Calculations on HfPbK$_{2}$Te$_{4}$ (P2/m, #10) (1 GPa) with DFT-PBEsol yield an average volume per atom of 33 Å³/atom. With DFT-HSE06, we obtain for Sc2GeO (P63/mmc) an average volume per atom of 15 Å³/atom. Calculations on GaW$_{2}$ (I4/mcm, #140) with DFT-PBEsol yield an average volume per atom of 15 Å³/atom. With SevenNet-0 (machine-learned potential), we obtain for AlNi$_{4}$CuP (P4/mmm, #123) an average volume per atom of 12 Å³/atom. Calculations on Sb$_{2}$GaP$_{3}$ (R3, #146) with DFT-HSE06 yield an average volume per atom of 25 Å³/atom. Calculations on stannite HgCu$_{2}$SiTe$_{4}$ with DFT-r2SCAN yield an average volume per atom of 28 Å³/atom. Calculations on Sn$_{2}$PbCaTe$_{4}$ (P2/m, #10) with DFT-r2SCAN yield an average volume per atom of 33 Å³/atom. Calculations on ordered MgSn$_{0.75}$Ge$_{0.25}$P$_{2}$ (P1, #1) with DFT-HSE06 yield an average volume per atom of 24 Å³/atom. With DFT-PBEsol, we obtain for ordered In$_{0.2}$Ga$_{0.2}$Al$_{0.6}$N (R3m, #160) (-1.5% (0001) biaxial strain) an average volume per atom of 11 Å³/atom. With DFT (LDA), we obtain for ordered In$_{0.5}$Ga$_{0.5}$Se (R3m, #160) an average volume per atom of 26 Å³/atom. With DFT-HSE06, we obtain for NiAg (Pm$\bar{3}$m, #221) an average volume per atom of 14 Å³/atom. Calculations on GaCuPdIr (F$\bar{4}$3m, #216) (-1% (001) biaxial strain) with DFT-r2SCAN yield an average volume per atom of 13 Å³/atom. With PET-OMAD-S+D3(BJ) (machine-learned potential), we obtain for Ba2AlTaO6 (Fm-3m) (+0.5% uniaxial strain along [001]) an average volume per atom of 12 Å³/atom. Calculations on RhIrMo$_{2}$ (Pmm2, #25) with PET-OMat-S (machine-learned potential) yield an average volume per atom of 15 Å³/atom. Calculations on CuAlTe2 (Pm) (at 0.5 GPa) with HSE06+D3 (remark: doubtful) yield an average volume per atom of 26 Å³/atom. Calculations on Ti3Co2Ag (P4/mmm) with MACE-MPA-0 (machine-learned potential) yield an average volume per atom of 15 Å³/atom. Calculations on ordered Cd$_{0.75}$Zn$_{0.25}$Te (P3m1, #156) with DFT-r2SCAN yield an average volume per atom of 34 Å³/atom. With PBEsol+D3, we obtain for ordered Cs$_{0.75}$K$_{0.25}$Au (Pm$\bar{3}$m, #221) an average volume per atom of 38 Å³/atom. Calculations on Hf3Se4Te2 (C2/m) (-3% biaxial strain in the (100) plane) with HSE06+D3(BJ) yield an average volume per atom of 25 Å³/atom. With MS-B86bl, we obtain for SnGe$_{5}$ (P3m1, #156) (3 GPa) an average volume per atom of 24 Å³/atom. Calculations on GaLaSeS (Pm, #6) with r2SCAN+D3(BJ) yield an average volume per atom of 23 Å³/atom. Calculations on ordered Ba$_{5}$In$_{0.5}$Ga$_{0.5}$ (I4/mmm, #139) with DFT-r2SCAN yield an average volume per atom of 56 Å³/atom. Calculations on VWCuPt (Pmmm) with DFT-HSE06 yield an average volume per atom of 14 Å³/atom. With BEEF-vdW, we obtain for Mo$_{3}$S$_{5}$Te (Cm, #8) an average volume per atom of 21 Å³/atom. Calculations on Al$_{3}$P$_{2}$As (P$\bar{4}$m2, #115) with DFT-r2SCAN yield an average volume per atom of 21 Å³/atom. Calculations on Al$_{2}$C (P$\bar{3}$m1, #164) with DFT (LDA) yield an average volume per atom of 12 Å³/atom. With HISS, we obtain for Co$_{4}$Mn$_{3}$Ge$_{2}$ (P$\bar{3}$m1, #164) (remark: doubtful) an average volume per atom of 14 Å³/atom. Calculations on Mg4ZnO5 (Immm) (at 6 GPa) with PET-OMAD-S (machine-learned potential) yield an average volume per atom of 9 Å³/atom. Calculations on CoW (Pmma, #51) with HSEsol+SOC yield an average volume per atom of 12 Å³/atom. Calculations on Ba2Zn4AlGaPb2 (Amm2) with BEEF-vdW yield an average volume per atom of 26 Å³/atom. With r2SCAN+D4, we obtain for Tl2LiAgThO4 (Cm) an average volume per atom of 19 Å³/atom. With r2SCAN+rVV10, we obtain for AlAgZr$_{2}$ (Cmmm, #65) an average volume per atom of 19 Å³/atom.